Q: What does r2SCAN give for LaYO3 (space group Ibca) (at 300 K)?
A: The lattice component of thermal conductivity (κl) is 5.8 W m-1 K-1, the phonon thermal conductivity of the isotopically pure crystal is 5.8 W m-1 K-1, the lattice thermal conductivity at a grain size of 100 nm is 3.3 W m-1 K-1, the lattice thermal diffusivity is 2.8 mm²/s, the isochoric heat capacity Cv is 2.10 MJ/(m³ K) and the anharmonic phonon line width in % of frequency (heat-capacity-weighted average) is 2.1.

Task: estimate the r2SCAN result for GaMnY3S7 (space group P63, #173) (calculated at 300 K).
Answer: lattice component of thermal conductivity (κl) 1.9 W m-1 K-1, phonon thermal conductivity of the isotopically pure crystal 1.9 W m-1 K-1, lattice thermal conductivity at a grain size of 100 nm 1.4 W m-1 K-1, lattice thermal diffusivity 1.0 mm²/s, isochoric heat capacity Cv 1.82 MJ/(m³ K) and anharmonic phonon line width in % of frequency (heat-capacity-weighted average) 2.4

Task: estimate the r2SCAN result for ErSeO3Cl (space group Pnma, #62) (calculated at 300 K).
Answer: lattice component of thermal conductivity (κl) 2.3 W m-1 K-1, phonon thermal conductivity of the isotopically pure crystal 2.3 W m-1 K-1, lattice thermal conductivity at a grain size of 100 nm 1.8 W m-1 K-1, lattice thermal diffusivity 1.3 mm²/s, isochoric heat capacity Cv 1.85 MJ/(m³ K) and anharmonic phonon line width in % of frequency (heat-capacity-weighted average) 2.6

Task: estimate the r2SCAN+rVV10 result for CrSiSe3 (space group R-3, #148) (calculated at 600 K).
Answer: lattice component of thermal conductivity (κl) 8.6 W m-1 K-1, phonon thermal conductivity of the isotopically pure crystal 8.7 W m-1 K-1, lattice thermal conductivity at a grain size of 100 nm 5.1 W m-1 K-1, lattice thermal diffusivity 4.7 mm²/s, isochoric heat capacity Cv 1.83 MJ/(m³ K) and anharmonic phonon line width in % of frequency (heat-capacity-weighted average) 1.6

Task: estimate the r2SCAN result for aluminum arsenate (space group Cmmm, #65) (calculated at 600 K).
Answer: phonon thermal conductivity along the a axis 22 W m-1 K-1, κL,b 11 W m-1 K-1 and κL,c 28 W m-1 K-1

Task: estimate the r2SCAN+rVV10 result for brannerite-type magnesium metavanadate (space group C2/m, #12) (calculated at 600 K).
Answer: phonon thermal conductivity along the a axis 3.9 W m-1 K-1, κL,b 6.3 W m-1 K-1 and κL,c 2.5 W m-1 K-1

Task: estimate the r2SCAN result for Na2K4TeO6 (space group P21/c, #14) (calculated at 300 K).
Answer: lattice component of thermal conductivity (κl) 1.4 W m-1 K-1, phonon thermal conductivity of the isotopically pure crystal 1.4 W m-1 K-1, lattice thermal conductivity at a grain size of 100 nm 1.3 W m-1 K-1, lattice thermal diffusivity 0.64 mm²/s, isochoric heat capacity Cv 2.27 MJ/(m³ K) and anharmonic phonon line width in % of frequency (heat-capacity-weighted average) 4.2

Task: estimate the r2SCAN result for half-Heusler yttrium platinum antimonide (calculated at 300 K).
Answer: lattice component of thermal conductivity (κl) 4.2 W m-1 K-1, phonon thermal conductivity of the isotopically pure crystal 4.2 W m-1 K-1, lattice thermal conductivity at a grain size of 100 nm 2.6 W m-1 K-1, lattice thermal diffusivity 2.5 mm²/s, isochoric heat capacity Cv 1.68 MJ/(m³ K) and anharmonic phonon line width in % of frequency (heat-capacity-weighted average) 1.3

Q: What does r2SCAN give for GaPdLiF6 (space group P-31c, #163) (calculated at 300 K)?
A: The lattice component of thermal conductivity (κl) is 5.8 W m-1 K-1, the phonon thermal conductivity of the isotopically pure crystal is 5.8 W m-1 K-1, the lattice thermal conductivity at a grain size of 100 nm is 4.1 W m-1 K-1, the lattice thermal diffusivity is 1.9 mm²/s, the isochoric heat capacity Cv is 3.03 MJ/(m³ K) and the anharmonic phonon line width in % of frequency (heat-capacity-weighted average) is 3.1.

Q: What does r2SCAN give for MgZrN2 (space group R-3m) (at 300 K)?
A: The phonon thermal conductivity along the a axis is 18 W m-1 K-1, the κL,b is 18 W m-1 K-1 and the κL,c is 10 W m-1 K-1.

Task: estimate the r2SCAN result for double perovskite GdSr2SbO6 (calculated at 600 K).
Answer: lattice component of thermal conductivity (κl) 1.8 W m-1 K-1, phonon thermal conductivity of the isotopically pure crystal 1.8 W m-1 K-1, lattice thermal conductivity at a grain size of 100 nm 1.6 W m-1 K-1, lattice thermal diffusivity 0.66 mm²/s, isochoric heat capacity Cv 2.73 MJ/(m³ K) and anharmonic phonon line width in % of frequency (heat-capacity-weighted average) 6.1

Q: What does r2SCAN give for GaLaOS2 (space group Pca21, #29) (calculated at 300 K)?
A: The phonon thermal conductivity along the a axis is 5.5 W m-1 K-1, the κL,b is 2.9 W m-1 K-1 and the κL,c is 6.8 W m-1 K-1.

Task: estimate the r2SCAN result for V2O2CN2 (space group P-3m1, #164) (calculated at 300 K).
Answer: phonon thermal conductivity along the a axis 11 W m-1 K-1, κL,b 11 W m-1 K-1 and κL,c 9.0 W m-1 K-1

Q: What does r2SCAN give for IrCa3N3 (space group Cmcm, #63) (calculated at 600 K)?
A: The lattice component of thermal conductivity (κl) is 2.9 W m-1 K-1, the phonon thermal conductivity of the isotopically pure crystal is 2.9 W m-1 K-1, the lattice thermal conductivity at a grain size of 100 nm is 2.2 W m-1 K-1, the lattice thermal diffusivity is 1.1 mm²/s, the isochoric heat capacity Cv is 2.53 MJ/(m³ K) and the anharmonic phonon line width in % of frequency (heat-capacity-weighted average) is 3.8.

Task: estimate the r2SCAN+U result for Ca2NiTiO6 (space group R-3) (at 300 K).
Answer: phonon thermal conductivity along the a axis 3.0 W m-1 K-1, κL,b 3.0 W m-1 K-1 and κL,c 2.8 W m-1 K-1

Q: What does r2SCAN give for SrLaAlO4 (space group I4mm) (at 300 K)?
A: The lattice component of thermal conductivity (κl) is 9.4 W m-1 K-1, the phonon thermal conductivity of the isotopically pure crystal is 9.5 W m-1 K-1, the lattice thermal conductivity at a grain size of 100 nm is 5.8 W m-1 K-1, the lattice thermal diffusivity is 3.6 mm²/s, the isochoric heat capacity Cv is 2.59 MJ/(m³ K) and the anharmonic phonon line width in % of frequency (heat-capacity-weighted average) is 2.2.
In the lab, SrLaAlO4 (I4/mmm) shows a thermal conductivity of 6.1 W/(m K) (single crystal, Yb-doped laser crystal).